shorted HfO2-based FeCAP (Pca21 phase, (001) orientation) with WSi2(001) electrodes terminated by silicon, 8 cation planes thick, tetragonal WSi2 strained to fit the film, abrupt single-domain model, polarization counted from cubic fluorite, polarized from bottom to top, with one O moved from the film's outermost layer into the electrode at the bottom interface, one per 52 Å², neutral cell / r²SCAN+rVV10 (remark: not checked against measurements) / electrons transferred from defect to bottom-electrode atoms (Bader) -0.37 / defect-induced change in total Bader electron population of the top electrode's host atoms 0.05 / net Bader charge of the moved O -1.59 e / depth of the relocated O measured from the electrode's first metal plane into the electrode 2.18 Å
orthorhombic (Pca2_1) Hf0.5Zr0.5O2(001) ferroelectric capacitor with Hf-terminated HfN(111) electrodes at zero bias, 8 cation planes thick, ordered alloy, rock-salt HfN strained to fit the film, abrupt single-domain model, polarization counted from cubic fluorite, polarized from bottom to top, with one O moved from the film's outermost layer into the electrode at the bottom interface, one per 79 Å², neutral cell / r²SCAN+rVV10 (remark: not checked against measurements; the electrode is strained by up to 5.3%; the film became distorted at an interface) / electrons transferred from defect to bottom-electrode atoms (Bader) -0.17 / defect-induced change in total Bader electron population of the top electrode's host atoms -0.22 / net Bader charge of the moved O -1.20 e / depth of the relocated O measured from the electrode's first metal plane into the electrode 1.96 Å